First-principles data

RPBE gives the (010) surface of Rh4Ga5 (C2/m) an E_a(CO2(g) dissociative adsorption, RPBE) of 0.92 eV, a RPBE energy of the CO2 dissociation transition state relative to the gas-phase molecule and clean surface of 0.92 eV and an E_ads(dissociated CO2, adjacent fragments, RPBE) of 0.24 eV.